DFT results

Calculations on Co(SO4)2 [P1] with r2SCAN+U yield a mean Bader charge (Co) of 1.87 e, a mean Bader charge (S) of 4.10 e and a mean Bader charge (O) of -1.26 e.
Calculations on SnV4Te8 [F-43m] with r2SCAN+rVV10 yield a mean Bader charge (Sn) of 0.71 e, a mean Bader charge (V) of 1.15 e and a mean Bader charge (Te) of -0.66 e.
Calculations on KCuAu2S2 [C2/m] with r2SCAN+rVV10 yield a mean Bader charge (K) of 0.85 e, a mean Bader charge (Cu) of 0.43 e, a mean Bader charge (Au) of -0.04 e and a mean Bader charge (S) of -0.60 e.
With DFT-r2SCAN, we obtain for K2GeTeO6 [R3] a mean Bader charge (K) of 0.86 e, a mean Bader charge (Ge) of 2.51 e, a mean Bader charge (Te) of 3.37 e and a mean Bader charge (O) of -1.27 e.
Calculations on Ba3Au3Al [C2/m] with DFT-r2SCAN yield a mean Bader charge (Ba) of 1.20 e, a mean Bader charge (Au) of -1.59 e and a mean Bader charge (Al) of 1.18 e.
With DFT-r2SCAN, we obtain for La4Co2In5 [P2/m] a mean Bader charge (La) of 1.25 e, a mean Bader charge (Co) of -0.91 e and a mean Bader charge (In) of -0.64 e.
Calculations on YMg4Ag [Pmma] with DFT-r2SCAN yield a mean Bader charge (Y) of 1.30 e, a mean Bader charge (Mg) of 0.68 e and a mean Bader charge (Ag) of -3.68 e.
Calculations on Sc2Rh5Sb [Pbam] with DFT-r2SCAN yield a mean Bader charge (Sc) of 1.60 e, a mean Bader charge (Rh) of -0.70 e and a mean Bader charge (Sb) of 0.28 e.
Calculations on VCr2Mn [I4/mmm] with DFT-r2SCAN yield a mean Bader charge (V) of 0.53 e, a mean Bader charge (Cr) of -0.06 e and a mean Bader charge (Mn) of -0.40 e.
With DFT-r2SCAN, we obtain for Sr4GaSn [C2/c] a mean Bader charge (Sr) of 1.23 e, a mean Bader charge (Ga) of -2.29 e and a mean Bader charge (Sn) of -2.63 e.
With DFT-r2SCAN, we obtain for KNa11 [P6/mmm] a mean Bader charge (K) of 0.55 e and a mean Bader charge (Na) of -0.05 e.
Calculations on TiNb12In3 [Pmmm] with DFT-r2SCAN yield a mean Bader charge (Ti) of 0.93 e, a mean Bader charge (Nb) of 0.14 e and a mean Bader charge (In) of -0.85 e.
With r2SCAN+rVV10, we obtain for Rb2Sc2ZrTe6 [C2/m] a mean Bader charge (Rb) of 0.79 e, a mean Bader charge (Sc) of 1.70 e, a mean Bader charge (Zr) of 1.86 e and a mean Bader charge (Te) of -1.14 e.
With r2SCAN+U+rVV10, we obtain for KMo2Br11 [P-1] a mean Bader charge (K) of 0.87 e, a mean Bader charge (Mo) of 1.74 e and a mean Bader charge (Br) of -0.39 e.
Calculations on Rh5Cu2SiB2 [P4/mbm] with DFT-r2SCAN yield a mean Bader charge (Rh) of -0.36 e, a mean Bader charge (Cu) of 0.38 e, a mean Bader charge (Si) of 0.82 e and a mean Bader charge (B) of 0.10 e.
With DFT-r2SCAN, we obtain for higher manganese silicide Mn4Si7 a mean Bader charge (Mn) of -0.13 e and a mean Bader charge (Si) of 0.07 e.
Calculations on Sr2Pt7GaP3 [I-4m2] with DFT-r2SCAN yield a mean Bader charge (Sr) of 1.41 e, a mean Bader charge (Pt) of -0.47 e, a mean Bader charge (Ga) of 0.96 e and a mean Bader charge (P) of -0.16 e.
Calculations on WCrMn2Fe2Al2 [P-4m2] with DFT-r2SCAN yield a mean Bader charge (W) of -0.50 e, a mean Bader charge (Cr) of 0.29 e, a mean Bader charge (Mn) of -0.26 e, a mean Bader charge (Fe) of -0.65 e and a mean Bader charge (Al) of 1.01 e.
With r2SCAN+rVV10, we obtain for C7H3NO4Pb [P21/c] a mean Bader charge (Pb) of 1.47 e, a mean Bader charge (C) of 0.65 e, a mean Bader charge (O) of -1.25 e, a mean Bader charge (N) of -1.33 e and a mean Bader charge (H) of 0.12 e.
Calculations on aluminate sodalite Sr4Al6O12Se with DFT-r2SCAN yield a mean Bader charge (Sr) of 1.63 e, a mean Bader charge (Al) of 2.57 e, a mean Bader charge (O) of -1.70 e and a mean Bader charge (Se) of -1.53 e.
With r2SCAN+rVV10, we obtain for TlCeP2Se6 [P21/c] a mean Bader charge (Tl) of 0.61 e, a mean Bader charge (Ce) of 1.84 e, a mean Bader charge (P) of 0.41 e and a mean Bader charge (Se) of -0.55 e.
Calculations on Mg5Au2Zn [Pbam] with DFT-r2SCAN yield a mean Bader charge (Mg) of 1.52 e, a mean Bader charge (Au) of -2.77 e and a mean Bader charge (Zn) of -2.06 e.
Calculations on MgCrAs2O7 [P21/c] with r2SCAN+U yield a mean Bader charge (Mg) of 1.79 e, a mean Bader charge (Cr) of 1.54 e, a mean Bader charge (As) of 2.87 e and a mean Bader charge (O) of -1.30 e.
Calculations on VMo4Al [C2/m] with DFT-r2SCAN yield a mean Bader charge (V) of 0.72 e, a mean Bader charge (Mo) of -0.39 e and a mean Bader charge (Al) of 0.83 e.